According to r2SCAN with a full core hole, an O atom (of a hydroxyl; neighbours Zn at 2.16 Å (which has 4 O), In at 2.25 Å (5 O), Zn at 2.26 Å (5 O); H at 0.974 Å; 0.97 Å from the defect) at interstitial H (charge +1; as a hydroxyl; nearest metals Zn at 2.2 Å, Zn at 2.3 Å, In at 2.7 Å, In at 2.8 Å and Zn at 2.9 Å) in amorphous InZnO_x (In/Zn = 1/3) (remark: such values missed their lab check; a learned potential made the glass) has an O K-edge onset energy relative to that of the same atom in the defect-free cell of 1.76 eV and an O K-edge XAS centroid shift vs. the same atom in the defect-free structure of 0.65 eV.
At the r2SCAN with a full core hole level, an O atom (of a hydroxyl; neighbours In at 2.19 Å (which has 6 O), In at 2.21 Å (6 O), In at 2.26 Å (6 O); H at 1.021 Å; 1.02 Å from the defect) at interstitial H (charge +1; as a hydroxyl; nearest metals Ga at 2.5 Å, Ga at 2.6 Å, In at 2.6 Å, In at 2.7 Å and In at 2.7 Å) in amorphous InGaZnO4 (cooled at 3 K/ps) (remark: such values missed their lab check; a learned potential made the glass) shows an O K-edge onset energy relative to that of the same atom in the defect-free cell of 1.51 eV and an O K-edge XAS centroid shift vs. the same atom in the defect-free structure of 1.25 eV.
At the LAK with a full core hole on r2SCAN geometries level, an O atom (neighbours In at 2.15 Å (which has 6 O), In at 2.22 Å (6 O), In at 2.26 Å (6 O), In at 2.34 Å (5 O); 3.87 Å from the defect) at an O vacancy (charge +2; the missing O was bonded to 3 In and 1 Zn; nearest metals In at 2.5 Å, In at 2.5 Å, In at 2.6 Å, Zn at 2.7 Å and In at 3.3 Å) in amorphous InGaZnO_x (In/Ga/Zn molar ratio 10/1/1) (remark: such values missed their lab check; a learned potential made the glass) shows an O K-edge onset energy relative to that of the same atom in the defect-free cell of 0.03 eV and an O K-edge XAS centroid shift vs. the same atom in the defect-free structure of -0.01 eV.
According to r2SCAN with a full core hole, an O atom (of a hydroxyl; neighbours In at 2.18 Å (which has 6 O), Zn at 2.20 Å (6 O), In at 2.25 Å (6 O); H at 0.978 Å; 0.98 Å from the defect) at interstitial H (charge +1; as a hydroxyl; nearest metals In at 2.6 Å, Zn at 2.6 Å, In at 2.6 Å, In at 2.6 Å and In at 2.7 Å) in amorphous In-Ga-Zn oxide (In:Ga:Zn = 5:1:3) (remark: such values missed their lab check; a learned potential made the glass) has an O K-edge onset energy relative to that of the same atom in the defect-free cell of 2.26 eV and an O K-edge XAS centroid shift vs. the same atom in the defect-free structure of 0.99 eV.